{"compound": "InCaF6", "space_group": "Fm-3m", "method": "r²SCAN", "mean atomic volume [Å^3/atom]": 20.2}
{"compound": "SnAu2MgSe4", "space_group": "I-4", "method": "PET-MAD-S 1.6 (machine-learned potential)", "mean atomic volume [Å^3/atom]": 26.8}
{"compound": "In4NP2Sb", "space_group": "P3m1", "system": "P3m1 configuration, 10% heteroatomic pairs", "method": "GGA-PBEsol", "mean atomic volume [Å^3/atom]": 24.7}
{"compound": "ordered Ga0.625Al0.375As", "space_group": "R3m", "system": "R3m configuration, 12% heteroatomic pairs", "method": "GGA-PBEsol", "mean atomic volume [Å^3/atom]": 22.8}